With r2SCAN, we obtain for RuSe3O9 in No. 9 a minimum Se–O interatomic distance of 1.59 Å and a minimum Ru–O interatomic distance of 1.93 Å.